{"formula": "(21-30)-oriented 180° domain wall in CuI with the wurtzite structure", "case": "IDB* wall with one kink per 2.5 unit cells, moving by kink propagation, -3% biaxial strain in the basal plane", "xc": "r²SCAN+rVV10", "remark": "this method missed its lab check", "expansion across the wall [pm]": -14}
{"formula": "ClF3 adsorbed on fluorinated monoclinic HfO2(-111), with 18.3 F per nm²", "case": "coverage 0.76 per nm², intact", "xc": "r²SCAN+rVV10", "remark": "not checked against measurements; partly dissociated, with a bond stretched by over 18%; the surface is metastable, as it has a lower form; a bond of the surface opens", "adsorption energy (negative if bound) [eV]": -1.02}
{"formula": "gas-phase ion-pair formation e⁻ + AlMe2(Me-amd) → AlMe(Me-amd)⁺ + CH3⁻ + e⁻", "case": "Me-amd: N,N'-dimethylacetamidinato", "xc": "B2GP-PLYP-D3(BJ)//ωB97X-D3(BJ)", "remark": "not checked against measurements", "thermochemical threshold energy at 0 K [eV]": 8.49}
{"formula": "bare Mo(110)", "case": "reaction Mo(cht)(CO)3 → Mo(cht)(CO)3* (between the inhibitors; Mo(cht)(CO)3 = tricarbonyl(cycloheptatriene)molybdenum) at a full inhibitor layer of ethanol (bound by EtOH → C2H5O* + ½ H2; 5.9 per nm²), less one molecule per cell,, 1.54 nm² cell, gas at 10 Pa", "xc": "transition-state theory on optB88-vdW//r²SCAN+rVV10", "remark": "not checked against measurements; from a constrained structure, not a true saddle; the inhibitors move aside, over an unknown barrier; the reference layer relaxed to a lower form; the top may be a constrained point on the way into the layer; with estimated vibrations", "Arrhenius activation energy of the reaction from the adsorbed state (250 °C) [eV]": 1.14, "log10 of the rate constant of the reaction from the adsorbed state in s⁻¹ (250 °C)": -0.9, "log10 of the reverse rate constant in s⁻¹ (250 °C)": -26.1, "log10 of the reaction probability per collision (250 °C)": -13.1}
{"formula": "pristine Cu(100)", "case": "ordered monolayer of the phosphonic acid C12H27O3P (R-PO(OH)2 → RPO3H* + ½ H2, R = dodecyl), molecules packed at 5.26 per nm², 2 to a cell", "xc": "optB88-vdW on rev-vdW-DF2 geometries", "remark": "this kind of calculation missed its lab check; such changes were mostly too negative; noisy by about 0.05 eV; a proton has passed between the heads, so the equation gives their average form", "change in work function on coating [eV]": -0.79}
{"formula": "SiCl2F2* on the Ni-terminated δ-Ni2Si(100) surface (axes b < a < c)", "xc": "detailed balance with unit sticking on optB88-vdW//rev-vdW-DF2", "remark": "the same calculation in rev-vdW-DF2 missed its lab check on binding energies", "log10 of the desorption rate constant in s⁻¹ (200 °C)": 9.0, "log10 of the desorption rate constant in s⁻¹ (300 °C)": 10.2, "log10 of the desorption rate constant in s⁻¹ (400 °C)": 11.1}
{"formula": "1 ML H(fcc)/Ru(0001)", "case": "O atom (in C4H9O; bonded to C, and to 3 Ru of the surface) of reacted butanal (turned into C4H9O (with H from the slab, on Ru)), at a coverage of 0.99/nm²", "xc": "RPBE ΔSCF on r²SCAN+rVV10 geometries", "remark": "not checked against measurements; other products may be lower", "core-level O 1s binding-energy shift (relative to O bonded to C in gaseous butanal, after adding the adsorbate-free surface's work function) [eV]": -2.04}
{"formula": "reaction Ni(tmeda)Cl2(g) + 2 SiH4(g) → NiSi(s) + tmeda(g) + SiCl2(g) + 4 H2(g)", "case": "tmeda: tetramethylethylenediamine", "xc": "rev-vdW-DF2", "remark": "this method missed its lab check, putting depositions too far uphill", "electronic reaction energy [eV]": -0.76, "reaction free energy with each gas at 1 bar (200 °C) [eV]": -2.95, "reaction free energy with each gas at 1 bar (300 °C) [eV]": -3.35, "reaction free energy with each gas at 1 bar (400 °C) [eV]": -3.75}
{"formula": "gaseous IrCl3Br", "case": "name: bromotrichloroiridium", "xc": "r²SCAN-D4//ωB97X-D3(BJ)", "remark": "not checked against measurements", "anion vertical detachment energy [eV]": 4.17}
{"formula": "gas-phase reaction SnCl3(acac) → SnCl3 + acac", "case": "acac: acetylacetonato", "xc": "r²SCAN-D4//PBE0-D3(BJ)", "remark": "not checked against measurements", "bond dissociation enthalpy at 298 K [kJ/mol]": 291.6}
{"formula": "a-SiO2 with a surface OH coverage of 4.1 per nm²", "case": "reaction O-H* + RuCpEt(CO)2 → O-RuEt(CO)2* + CpH (RuCpEt(CO)2 = dicarbonyl(cyclopentadienyl)(ethyl)ruthenium) at a full inhibitor layer of (dimethylamino)trimethylsilane (bound by SiMe3(NMe2) + H* → SiC3H9* + C2H7N; 2.8 per nm²), 1.45 nm² slab cell, gas phase at 10 Pa", "xc": "transition-state theory on ωB97M-V//r²SCAN+rVV10", "remark": "not checked against measurements; a higher saddle may lie on the way; an unconfirmed saddle; one patch of a glass that a learned potential made; the slab has a lower form; with estimated vibrations", "Arrhenius activation energy of the reaction from the adsorbed state (250 °C) [eV]": 3.05, "log10 of the rate constant of the reaction from the adsorbed state in s⁻¹ (250 °C)": -17.5, "log10 of the reverse rate constant in s⁻¹ (250 °C)": 7.4, "log10 of the reaction probability per collision (250 °C)": -29.7}
{"formula": "perovskite CaZrO3", "case": "(111) film at -2% biaxial strain, space group P21/c", "xc": "DFT-PBEsol", "remark": "not checked against measurements", "computed band gap [eV]": 3.96}
{"formula": "tantalum heminitride", "sg": "P-31m", "case": "O at a vacancy trap on the Ta sublattice", "xc": "DFT-r2SCAN", "remark": "not checked against measurements", "log10 of the vacancies per host atom needed to trap half of the O (100 °C)": -21.5, "log10 of the vacancies per host atom needed to trap half of the O (400 °C)": -12.2, "log10 of the vacancies per host atom needed to trap half of the O (800 °C)": -7.9}
{"formula": "solution reaction HF + Sb(OH)2(OSb(OH)2) → SbF(OH)2 + Sb(OH)3 (solvent: water)", "case": "pure water as a continuum only, non-dissociated solutes at 1 mol/L", "xc": "ωB97M-V/C-PCM//B3LYP-D4", "remark": "checked against only a few measurements", "Gibbs energy of reaction at 25 °C [kJ/mol]": -29.0}
{"formula": "gaseous SbCl3(PH3)", "case": "name: trichloro(phosphine)antimony", "xc": "ωB97M-V without VV10//ωB97X-D3(BJ)", "remark": "not checked against measurements", "mean static electronic polarizability [Å³]": 17.5}
{"formula": "C dangling-bond center (C occupying an outermost-layer Si site, three back bonds to C) near the interface in model 4 of SiO2 on the (0001) and (000-1) faces of 4H-SiC", "case": "0.9 Å into the 4H-SiC from interface 1, the Si face, (0001), of 4H-SiC against SiO2, total charge +1, reaction: C-H + H in a bond of the channel → bare C + H2", "xc": "DFT-r2SCAN", "remark": "one path at one site in one model; the bonds that change differ from those named; the reactants have a lower arrangement; the same calculation in HSE06 missed its lab check", "energy of the initial state relative to the neutral dangling bond alone, H2 in the gas and a hole at the valence edge of 4H-SiC [eV]": -1.84}
{"formula": "gas-phase reaction SiCl3(NiPr2) → SiHCl3 + iPrN=CMe2", "xc": "ωB97M(2)//PBE0-D3(BJ)", "remark": "not checked against measurements", "activation enthalpy at 298 K (one step) [kJ/mol]": 277.8}
{"formula": "rutile SnO2", "sg": "P42/mnm", "case": "C on O's site, in its lowest form at each charge", "xc": "DFT-r2SCAN", "remark": "not checked against measurements", "transition level above valence band (+2/-1) [eV]": 1.52, "pressure coefficient of the transition level's height above the valence band (+2/-1) [meV/GPa]": 5, "pressure coefficient of the transition level's depth below the conduction band (+2/-1) [meV/GPa]": 49}
{"formula": "reduced-density amorphous InGaZnO4 (ρ = 5.53 g cm⁻³)", "case": "Zn atom (bonded to 4 O; 2.50 Å from the defect) at interstitial H (charge -1; as a hydroxyl; nearest metals Zn at 2.5 Å, Zn at 2.5 Å, In at 2.6 Å, Ga at 2.7 Å and Ga at 2.9 Å)", "xc": "DFT-r2SCAN", "remark": "not checked against measurements; a learned potential made the glass; metals trap two of the electrons, and in HSE06 such forms are almost never as stable as charge +1; without the cell's charged background, about 0.2 eV higher per unit of positive charge; with the core hole its sign may differ", "initial-state Zn 1s binding-energy shift (relative to its element's mean in the defect-free film) [eV]": -0.07, "initial-state Zn 1s binding-energy shift (relative to the same atom without the defect) [eV]": -0.10}
{"formula": "amorphous indium gallium zinc oxide with an atomic ratio of In:Ga:Zn = 3:1:1", "case": "In atom (bonded to 5 O; 3.94 Å from the defect) at interstitial H (charge +1; as a hydroxyl; nearest metals Ga at 2.5 Å, Zn at 2.6 Å, In at 2.7 Å, In at 2.9 Å and In at 3.1 Å)", "xc": "DFT-r2SCAN", "remark": "not checked against measurements; a learned potential made the glass; without the cell's charged background, about 0.2 eV higher per unit of positive charge; with the core hole its sign may differ", "initial-state In 1s binding-energy shift (relative to its element's mean in the defect-free film) [eV]": -0.11, "initial-state In 1s binding-energy shift (relative to the same atom without the defect) [eV]": 0.11}
{"formula": "amorphous indium gallium zinc oxide with an atomic ratio of In:Ga:Zn = 4:1:1", "case": "O atom (neighbours Ga at 1.88 Å (which has 4 O), In at 2.10 Å (5 O), In at 2.11 Å (4 O); 2.62 Å from the defect) at an O vacancy (charge 0; the missing O was bonded to 4 In; nearest metals In at 1.7 Å, In at 1.9 Å, In at 2.4 Å, In at 2.7 Å and In at 3.5 Å), broadening width 1 eV, energies corrected to reproduce the experimental peak in ZnO", "xc": "LAK with a full core hole on r²SCAN geometries", "remark": "such values missed their lab check; a learned potential made the glass", "onset of the O K-edge absorption (where the cross-section reaches 0.25 Mb) [eV]": 531.82, "centroid of the O K-edge absorption (over 528 to 548 eV) [eV]": 538.21, "peak energy of the O K-edge absorption (1st of 2 peaks) [eV]": 535.0, "peak energy of the O K-edge absorption (2nd of 2 peaks) [eV]": 545.4}
{"formula": "monolayer MoSe2 on a polar monolayer of α-In2Se3-type In2S3", "case": "2×2 on √3×√3 cells, rotated by 30°, the polar layer strained to fit, the polar layer's dipole towards MoSe2, which lies on its fourfold side", "xc": "r²SCAN+rVV10", "remark": "not checked against measurements", "computed band gap [eV]": 1.58}
{"formula": "decomposition of surface-bound CCCC to 2 surface-bound C2 fragments on the Rh(211) facet", "xc": "rev-vdW-DF2", "remark": "this method missed its lab check", "activation barrier from the adsorbed reactant [eV]": 0.73}
{"formula": "MgO", "sg": "Fm-3m", "case": "C on O's site, charge +3, spin 1/2, about Cs symmetry, nucleus: Mg with 5 O at 1.88 to 2.32 Å and 1 C at 1.97 Å, 1.97 Å from the atom with the most spin", "xc": "DFT-HSE06", "remark": "this charge is never the stable one; the isotropic part lacks core polarization", "principal ²⁵Mg hyperfine value (smallest in size) [MHz]": -24.8, "principal ²⁵Mg hyperfine value (middle in size) [MHz]": -24.8, "principal ²⁵Mg hyperfine value (largest in size) [MHz]": -34.9}
{"formula": "gaseous SiH2(NCMe)", "case": "name: (acetonitrile)dihydridosilicon", "xc": "r²SCAN-D4//ωB97X-D3(BJ)", "remark": "not checked against measurements", "vertical ionization energy [eV]": 7.18, "adiabatic ionization energy [eV]": 6.58, "adiabatic electron affinity (the anion is in loosely held pieces) [eV]": 0.71, "anion vertical detachment energy (the anion is in loosely held pieces) [eV]": 1.86}
{"formula": "HfO2:Be (Pca2₁, 6.25% cation-site substitution, 3.12% of O sites vacant for charge balance)", "case": "zero stress, single Hf30Be2O62 SQS cell, homogeneous polarization switching with polar and spacer layers interchanged", "xc": "r²SCAN+rVV10", "remark": "another path to the same state is lower", "volume per cation site (at the transition state) [Å³]": 35.04, "computed band gap (at the transition state) [eV]": 4.65}
{"formula": "amorphous indium gallium zinc oxide with an atomic ratio of In:Ga:Zn = 5:1:6", "case": "Ga atom (bonded to 5 O; 3.78 Å from the defect) at an O vacancy (charge 0; the missing O was bonded to 3 In and 1 Zn; nearest metals In at 1.5 Å, Zn at 1.8 Å, In at 2.3 Å, In at 2.9 Å and Zn at 3.3 Å)", "xc": "DFT-r2SCAN", "remark": "not checked against measurements; a learned potential made the glass; with the core hole its sign may differ", "initial-state Ga 1s binding-energy shift (relative to its element's mean in the defect-free film) [eV]": 0.19, "initial-state Ga 1s binding-energy shift (relative to the same atom without the defect) [eV]": 0.14}
{"formula": "Si(100)-(2×1):H with H–Si–Si–H dimers", "case": "N atom (in C4H12NSi; bonded to 2 C and Si) of the adsorbed product of the step Si-H* + SiH2(NEt2)2 → Si-SiH2(NEt2)* + HNEt2, at a coverage of 0.85/nm²", "xc": "PBEsol ΔSCF on r²SCAN+rVV10 geometries", "remark": "not checked against measurements; the product may have lower forms", "core-level N 1s binding-energy shift (relative to N bonded to 2 C and Si in gaseous SiH2(NEt2)2) [eV]": -0.75}
{"formula": "gas-phase dissociation InCl2(NMe3) → InCl2 + NMe3", "xc": "r²SCAN-D4//ωB97X-D3(BJ)", "remark": "not checked against measurements", "bond dissociation energy at 0 K [eV]": 1.14}
{"formula": "cubic boron monoarsenide", "sg": "F-43m", "case": "B-site Cu, charge -2, defect conc. 1E20 cm-3, w/o free-carrier scattering", "xc": "HSE06 (partly with r²SCAN force constants) + T-matrix and Boltzmann transport", "remark": "the same calculation in r2SCAN missed its lab check on dopants that give free carriers", "reduction of the lattice thermal conductivity at 300 K [%]": 91, "added thermal resistivity at 300 K [m K/kW]": 6.0}
{"formula": "wurtzite-type AlN with calcium substituted on 8.33% and silicon on 8.33% of the cation sites", "case": "Al40Ca4Si4N48 SQS (one configuration), (0001) film strained biaxially by +1%, homogeneous +P to -P or reverse switching through the layered hexagonal structure", "xc": "r²SCAN+rVV10", "remark": "not checked against measurements", "switching barrier [meV per formula unit]": 391.7, "energy of the reversed state relative to the start, with the dopants left in place [meV per formula unit]": 2.3, "spontaneous polarization (half the charge switched along c) [μC/cm²]": 128.1}
{"formula": "1L-NbOCl2 in the NbOI2-type phase", "case": "at +4% strain along the metal-oxygen chain axis with the other axis held, relaxed from a polar start", "xc": "HSE06 on r²SCAN+rVV10 geometries", "remark": "not checked against measurements", "valence band maximum relative to the vacuum above (at S) [eV]": -6.690, "conduction band minimum relative to the vacuum above (at Y) [eV]": -4.464}